According to r2SCAN+rVV10//rev-vdW-DF2, the reaction SiCl4* → SiCl3* + Cl* on Si-terminated PtSi(011) (axes b < a < c) precovered with 5.1 Cl per nm² (1.58 nm² of surface per periodic cell) (remark: the same calculation in rev-vdW-DF2 missed its lab check on clean surfaces' barriers; the barrier may be too high, as the path starts above the reactants' lowest state; the layer rearranges into a higher form than its reference, and a lower one may exist) has a reaction barrier measured from the adsorbed reactant of 2.10 eV, a TS energy vs. gas-phase reactant of 1.81 eV and a change in transition-state energy from the clean surface, with both energies relative to the gas of 1.69 eV.
At the HSE06 on r2SCAN+rVV10 geometries level, anatase TiO2:In (2 In replacing Ti, 1 O vacancy, 24-formula-unit cell) (configuration: lowest-energy found, stress: none, space group: Pm) (remark: not checked against measurements) shows a calculated Eg of 3.83 eV.
According to r2SCAN+rVV10, Ti at the Cd position in zincblende CdTe has a QTAIM charge of the Ti atom with the defect in the +2 charge state of 1.54 e, a QTAIM charge of the Ti atom with the defect in the +1 charge state of 1.46 e and a QTAIM charge of the Ti atom with the defect in the 0 charge state of 1.26 e.
At the r2SCAN+rVV10 level, an SnS-type monolayer of GeTe (relaxed from a polar start) (remark: not checked against measurements) shows a VBM vs. top-side vacuum level at fractional position 0.78 along Γ–X, counted from Γ of -4.266 eV and a conduction band minimum at 0.80 of the way along Γ–Y relative to the top vacuum level of -3.336 eV.